Computed values

compound & symmetry & functional & result \\
\hline
Tl3PO4 & P63 & r²SCAN+rVV10 & volume 18.6 Å³ per atom \\
orthorhombic Ti₂O₃F₂ & Cmmm & vdW-DF3-opt2 & density 3.37 g/cm³; energy above competing phases 20 meV/atom \\
Lu3ScSb2 & P-4m2 & phonons alone in r²SCAN, at 300 K & mean free path of electrons at 300 K in r2SCAN 4.8 nm \\
hexagonal NbTiB₄ & P6/mmm & DFT (r2SCAN) & phonon-limited resistivity at 300 K along the best direction in r2SCAN 5.79 μΩ cm; ratio of the highest to the lowest resistivity by direction in r2SCAN 1.06; phonon-limited resistivity at 77 K by Ziman's formula in r2SCAN 0.28 μΩ cm; rise of the phonon-limited resistivity with temperature at 300 K in r2SCAN 0.50 % per K; Drude lifetime of the electrons at 300 K in r2SCAN 18.0 fs; plasma energy in r2SCAN 6.79 eV \\